Computed values

CdBe(SCN)<sub>4</sub> (#5) | DFT (r2SCAN) | net moment 0.00 μB/atom
ZrCu<sub>4</sub>Sn (#216) | DFT (r2SCAN) | net moment 0.00 μB/atom
BaMg<sub>2</sub>Cd<sub>2</sub> (#129) | DFT (r2SCAN) | net moment 0.00 μB/atom
Ti<sub>2</sub>GeN<sub>4</sub> (#227) | DFT (r2SCAN) | net moment 0.00 μB/atom
CsAu4P4 (I-4m2) | DFT (PBEsol) | net moment 0.00 μB/atom
TiSb2O6 (R3) | r2SCAN+rVV10 | net moment 0.00 μB/atom
As2Se3 (C2) | r2SCAN+rVV10 | net moment 0.00 μB/atom
YNbCo<sub>2</sub>Ge<sub>2</sub>Si<sub>2</sub> (#51) | DFT (r2SCAN) | net moment 0.00 μB/atom
Li<sub>2</sub>YBiS<sub>4</sub> (#166) | DFT (PBE) | net moment 0.00 μB/atom
Al<sub>3</sub>AsSe<sub>3</sub> (#8) | r2SCAN+rVV10 | net moment 0.00 μB/atom
MgGe<sub>3</sub>Te<sub>4</sub> (#160) | DFT (r2SCAN) | net moment 0.00 μB/atom
defect chalcopyrite ZnGa<sub>2</sub>Se<sub>4</sub> | r2SCAN+rVV10 | net moment 0.00 μB/atom
PdInSb (#139) | DFT (r2SCAN) | net moment 0.00 μB/atom
MgZnNBr (#63) | DFT (r2SCAN) | net moment 0.00 μB/atom
LaCuZnP<sub>2</sub> (#156) | DFT (PBE) | net moment 0.00 μB/atom
Zr<sub>2</sub>PtGa<sub>2</sub> (#127) | DFT (r2SCAN) | net moment 0.00 μB/atom